Q: What does HSE06 give for defect chalcopyrite CdAl2Se4 [I-4]?
A: The lowest optical phonon at the zone centre (negative if imaginary) is 66.67 cm⁻¹.

Q: What does HSE06 give for Pb2SiS4 [#40]?
A: The calculated band gap is 2.6 eV.

Q: What does PBEsol give for AlLuLa2O6 [#14]?
A: The volume is 13 Å³ per atom.

Q: What does HSE06 give for VTa5 [#123] ([110] axis strained uniaxially by +3%)?
A: The lowest optical phonon at the zone centre (negative if imaginary) is 37.57 cm⁻¹.

Q: What does PET-OMat-S+D3(BJ) (machine-learned potential) give for ordered Rb0.5Li2.5Bi [#156]?
A: The bulk modulus is 18 GPa.

Task: estimate the r2SCAN result for Zn3MgSe3Te [#156] (+1% biaxial strain parallel to (11-20), zero out-of-plane strain) (remark: without LO-TO splitting).
Answer: highest zone-center phonon 297 cm⁻¹

Q: What does r2SCAN give for Rb2CsI3 [#164] (remark: without LO-TO splitting)?
A: The highest zone-center phonon is 89 cm⁻¹.

Task: estimate the LDA result for Ga2NiRh3 [#10] (lattice fixed to that of Rh3PtGa2).
Answer: magnetic moment 0.0 μB per atom

Q: What does r2SCAN give for In4Ba6AsP7 [#1]?
A: The density is 4.736 g/cm³, the mean distance to the nearest neighbour is 2.791 Å, the lattice constant a is 7.142 Å, the lattice constant b is 8.925 Å, the lattice constant c is 8.944 Å and the mean distance from P to its 2 nearest neighbours is 2.609 Å.

Task: estimate the HSE06 result for VMoN2 [#174].
Answer: calculated band gap 0.0 eV

Q: What does r2SCAN give for ScZn2SbS5O [P1] (remark: doubtful)?
A: The static dielectric constant is 22.

Task: estimate the SevenNet-0 (machine-learned potential) result for Bi2Pt2Pd [#166] (ε_biax = +2% in the (0001) plane) (remark: without LO-TO splitting).
Answer: highest zone-center phonon 137 cm⁻¹